First-principles data

compound & system & theory & remark & quadrupole coupling C_Q of ¹¹⁵In [MHz] \\
\hline
amorphous In-Zn-O with In:Zn = 5:1 & In atom (bonded to 5 O at 2.06 to 2.25 Å), quenched sample no. 7, free of defects & LAK on r2SCAN geometries & such values missed their lab check, which had only other elements; a learned potential made the glass & -247 \\